First-principles data

We ran r2SCAN on Ag2Te2S [C2/m] (-3% uniaxial strain parallel to [010]) and found that its near-Fermi-level density of states (DOS, window half-width ≈ 0.2 eV) is 0.399 states/eV per atom, its elastic strain energy is 1.402 meV/atom and its uniaxial stress σ (positive in tension) is -0.633 GPa.

When SrPbHf2O6 [Pmma] (Pmma order with 33% unlike pairs) is calculated with r2SCAN, the theoretical density is 9.066 g/cc, the mean NN distance is 2.171 angstrom, the unit-cell parameter a is 5.790 angstrom, the b-axis length is 8.132 angstrom and the unit-cell parameter c is 5.818 angstrom.

When SrCaMg4Al4N8 [P1] (+0.75% isotropic strain within the (001) plane) is calculated with vdW-DF2, the elastic strain energy is 1.048 meV/atom and the mean in-plane stress (negative in compression) is 1.843 GPa.

When Ge3Si [P21/m] (+1% biaxial strain in the (001) plane) is calculated with MS2, the calculated E_g (direct) is 0.375 eV.

We ran M06-SX on Cs2NaFeBr6 [Fm-3m] (remark: not the ground state) and found that its maximum spin magnetic moment on a single atom is 4.112 Bohr magnetons.

We ran HSE06 on LuVPO [Pmma] and found that its maximum first-shell bond length around lutetium is 2.103 angstrom.

When Cs2MnF4 [I4/mmm] is calculated with HSEsol, the atomic volume is 19.1 Å³/atom.

We ran HSE06 on Sr2Au3ZnGa4 [P-4m2] and found that its formation energy from the elements is -0.54 eV/atom.

When Ti2NbCo8Al [Fmmm] (+2% isotropic strain within the (001) plane) is calculated with r2SCAN, the unit-cell parameter a is 7.039 angstrom, the b-axis length is 7.462 angstrom, the unit-cell parameter c is 21.76 angstrom, the theoretical density is 7.985 g/cc, the mean NN distance is 2.482 angstrom and the shortest Nb–neighbor distance in the first coordination shell is 2.449 angstrom.

We ran PET-OMat-S (machine-learned potential) on ZrTaGa4 [P6/mmm] and found that its lowest ω_opt(Γ) (< 0 if imaginary) is 58.07 cm-1.

We ran PBEsol on Cu2PdAuSn2 [P4/nmm] and found that its near-Fermi-level density of states (DOS, window half-width ≈ 0.4 eV) is 0.326 states/eV per atom.

We ran MACE-MPA-0 (machine-learned potential) on half-Heusler TiPtSn [F-43m] and found that its shear modulus (VRH average) is 48.28 GPa, its VRH Young's modulus is 129.1 GPa, its elastic modulus C11 is 183.0 GPa, its elastic modulus C12 is 105.8 GPa, its elastic modulus C44 is 56.05 GPa and its Poisson's ratio ν_H in the Hill approximation is 0.337.

We ran PET-OMAD-S (machine-learned potential) on CrB [Cmcm] (under +3% shear between [001] and [010]) and found that its elastic strain energy is 4.635 meV/atom and its shear stress component is 6.059 GPa.

When BaSr2Li4 [Immm] is calculated with PBEsol, the formation energy from the elements is 0.05 eV/atom.

When Li6Bi2SC4O16 [Fd-3] is calculated with HSE06 (remark: doubtful: it includes the strain energy of another functional's geometry), the formation energy from the elements is -1.57 eV/atom.

We ran rev-vdW-DF2 on Hf3SSe3Te2 [Cm] (on the lattice of Pt3SSe3Te2) and found that its near-Fermi-level density of states (DOS, window half-width ≈ 0.2 eV) is 0.164 states/eV per atom.